Simulation summary

CsKNa2 in P4/mmm
functional: PBEsol
electronic density of states near the Fermi level (within about 0.4 eV): 0.681 states/eV per atom
Γ-point frequency of the computational cell's topmost phonon branch: 94.78 1/cm
E_mix (ref. CsK3 and CsNa3, both P4/mmm): -1.491 meV per atom

trigonal Ta2SSe3 in No. 156, bromine atom occupying a selenium lattice site (site 3 of 3), 1 in 12
functional: PBE+D3(BJ)
electronic density of states near the Fermi level (within about 0.4 eV): 0.543 states/eV per atom